Pt3Ge (I4/mcm), r2SCAN-optimized geometry by HSE06 + Boltzmann transport with a constant mean free path (remark: not checked against measurements; the lattice has imaginary phonons at 295 K in one or more functionals) => transverse orbital magnetoresistance Δρ/ρ (averaged over three axes, with field times mean free path at 100 T nm) 4.6 %, transverse orbital magnetoresistance Δρ/ρ (averaged over three axes, with field times mean free path at 1000 T nm) 150 %, longitudinal orbital magnetoresistance Δρ/ρ (averaged over three axes, with field times mean free path at 100 T nm) 1.2 %, longitudinal orbital magnetoresistance Δρ/ρ (averaged over three axes, with field times mean free path at 1000 T nm) 13 %
Mo monomer on Ag(100) by r2SCAN+rVV10 (remark: this method missed its lab check on barriers) => hopping diffusion barrier in the easiest direction 0.452 eV, barrier for exchange with a surface atom 0.662 eV
gaseous MoO(NH2)⁺, triplet, cation of: amidooxomolybdenum by r2SCAN-D4//ωB97X-D3(BJ) (remark: the singlet is spin-contaminated, so the true gap is probably about twice this) => electronic energy of the singlet relative to the triplet 0.12 eV
amorphous In-Ga-Zn oxide (In:Ga:Zn = 5:1:3), Zn atom (bonded to 4 O at 1.90 to 2.47 Å), defect-free, quenched sample 2 by LAK on r2SCAN geometries (remark: such values missed their lab check; a learned potential made the glass) => quadrupole coupling C_Q of ⁶⁷Zn 41.6 MHz
Pca2₁ Hf0.5Zr0.5O2 with 3.12% Ca on cation sites, compensated by vacancies on 1.56% of O sites, (001) film, equibiaxial strain -3%, one SQS realization, cell contents Zr16Hf15CaO63 by r²SCAN (remark: not checked against measurements) => lattice constant a 5.111 Å, lattice constant b 4.904 Å, lattice constant c 5.203 Å
perovskite SrTiO3 with 7 Ca for Sr in 8 formula units, one quasi-random cell, stress-free, space group Pm, pseudocubic axes a ≤ b ≤ c by GGA-PBEsol (remark: not checked against measurements) => lattice constant a 3.808 Å, lattice constant b 3.821 Å, lattice constant c 3.822 Å, volume per formula unit 55.60 Å³, mean bond angle at the anions that join octahedra 155.3 degrees, largest deviation of a cell angle from 90° 0.8 degrees
tetragonal (P42/nmc) Hf0.5Zr0.5O2 with Ge on 6.25% of the cation sites, stress-free, one quasi-random Hf15Zr15Ge2O64 cell by HSE06 (remark: not checked against measurements; the tetragonal cell is distorted, and is tetragonal only on average; the cell is held, and may deform if free) => mean optical permittivity 4.53
SiMe3(NMe2) adsorbed on amorphous Si3N4 with 4.3 NH2 and 4.3 NH per nm², coverage 0.86 per nm², intact by r2SCAN+rVV10 (remark: not checked against measurements; one small patch, and a learned potential made the glass; the surface is metastable, as it has a lower form) => adsorption energy (negative if bound) -0.71 eV
elementary step TiNI3* → TiI3* + N* over the TiN(100) facet terminated by both nitrogen and titanium by optB88-vdW//rev-vdW-DF2 (remark: the same calculation in rev-vdW-DF2 missed its lab check) => activation barrier from the adsorbed reactant 3.09 eV
freestanding ZrO2 membrane with (101) faces and 8 cation layers, derived from the polar oIII polymorph (Pca2_1), polar along c, each face carrying 3 NH3 per 37 Å² surface cell by r2SCAN+rVV10 (remark: not checked against measurements; includes the effect of the field from its faces' net charge; it may have no barrier to the lower form; only metastable) => excess stress per face along the cell's 5.06 Å edge (positive if tensile) -2.54 N/m, excess stress per face perpendicular to the cell's 5.06 Å edge (positive if tensile) -0.49 N/m, magnitude of the shear excess stress per face along the cell's 5.06 Å edge 1.49 N/m
amorphous In-Ga-Zn oxide (In:Ga:Zn = 1:3:6), H atom (neighbours Zn at 1.82 Å (which has 3 O), Ga at 1.85 Å (4 O), In at 2.05 Å (5 O); nearest O at 2.44 and 2.51 Å) at an O vacancy holding one H (charge 0; as H on metal; the missing O was bonded to 1 In, 1 Ga and 2 Zn; nearest metals Zn at 1.7 Å, Zn at 1.9 Å, Ga at 2.2 Å, In at 2.3 Å and Zn at 2.8 Å) by LAK on r2SCAN geometries (remark: a learned potential made the glass; it may ionize in a larger cell; this form is never the stable one in HSE06) => net s spin on the atom (in its PAW sphere) 0.025 electrons
amorphous SiO2 film surface with an areal OH density of 4.1/nm², reaction OH* + BuPO3H2 → O2P(OH)Bu* + H2O (BuPO3H2 = butylphosphonic acid), in-plane cell area 1.45 nm² by rev-vdW-DF2//r2SCAN+rVV10 (remark: not checked against measurements; one patch of a glass that a learned potential made; the slab has a lower form) => reaction energy (from the separated reactants to the adsorbed products) -1.16 eV, reaction energy (from the separated reactants to the separated products) -0.80 eV, desorption energy of the gaseous product 0.36 eV
amorphous mixed oxide of indium, gallium and zinc in the atomic proportions 1:3:2, O atom (bonded to 1 In and 2 Ga at 1.86 to 2.15 Å), quenched, defect-free, sample ID 1 by HSE06 on r2SCAN geometries (remark: such values missed their lab check; a learned potential made the glass) => quadrupole coupling C_Q of ¹⁷O 6.01 MHz
loss of one H atom from adsorbed CH2C(O)CCO to the Ir(211) surface, leaving CHC(O)CCO* and H* by rev-vdW-DF2 (remark: this method missed its lab check) => activation barrier from the adsorbed reactant 0.64 eV
gas-phase dissociation TeMe(SH) → TeMe + SH by r2SCAN-D4//ωB97X-D3(BJ) (remark: not checked against measurements) => bond dissociation energy at 0 K 2.18 eV
ZB InAs, Sc_In, defect conc. 1E20/cm³, charge 0 by PBEsol (partly with r2SCAN force constants) + T-matrix and Boltzmann transport (remark: the same calculation in r2SCAN missed its lab check; the host's gap nearly or wholly closes in this functional) => reduction of the lattice thermal conductivity at 300 K 41 %, added thermal resistivity at 300 K 34 m K/kW